Task: estimate the r²SCAN result for ScCo₂BC (Cmcm).
Answer: density of states at the Fermi level 0.54 per eV per atom

Q: What does r²SCAN give for lanthanum platinum tin antimonide (La₂Pt₄Sn₃Sb) (P-4m2)?
A: The Sb quadrupolar coupling constant C_Q (absolute value) is 164 MHz and the Sb NQR frequency ν_NQR (highest line) is 49.1 MHz.

Task: estimate the r²SCAN+rVV10 shifted to the HSE06 gap result for CsCdAsCl₆ (P312).
Answer: RI at 589 nm (polarization ⊥ c) 1.92 and refractive index along the c axis at 589 nm 1.90

Task: estimate the r²SCAN result for barium yttrium fluoride (Ba₁₃Y₆F₄₃) (R3).
Answer: volume 16 Å³ per atom